First-principles data

Calculations on a random solid solution of Ca2RuSbO7 (Fd-3m) with r2SCAN yield a mean nearest-neighbour Ru–O distance of 1.94 Å and a mean nearest-neighbour Sb–O distance of 1.98 Å.